Task: estimate the DFT (r2SCAN) result for EuPd (Cmcm).
Answer: resistivity times mean free path along worst axis 61.8 ×10⁻¹⁶ Ω m²

Q: What does r²SCAN+rVV10 give for K3PS4 (Pnma)?
A: The elastic constant (C11) is 38.8 GPa, the elastic constant (C12) is 18.3 GPa, the elastic constant (C13) is 12.9 GPa, the elastic constant (C22) is 35.2 GPa, the elastic constant (C23) is 13.8 GPa and the elastic constant (C33) is 36.6 GPa.